Calculated properties

r2SCAN predicts that MnZrS3 [P21/m] (at 600 K) has a median free path (heat carriers) of 12 nm, a median speed (heat carriers) of 3.0 km/s and a median lifetime (heat carriers) of 3.6 ps.

r²SCAN+U gives σ-nickel pyrophosphate (600 K) a median free path (heat carriers) of 11 nm, a median speed (heat carriers) of 3.6 km/s and a median lifetime (heat carriers) of 2.3 ps.

r²SCAN+U predicts that NiV2O10P2 [P21/c] (300 K) has a median free path (heat carriers) of 37 nm, a median speed (heat carriers) of 3.6 km/s and a median lifetime (heat carriers) of 8.6 ps.

r2SCAN predicts that Y2CuZnAs2O2 [P-4m2] (at 600 K) has a median free path (heat carriers) of 2.9 nm, a median speed (heat carriers) of 2.6 km/s and a median lifetime (heat carriers) of 1.4 ps.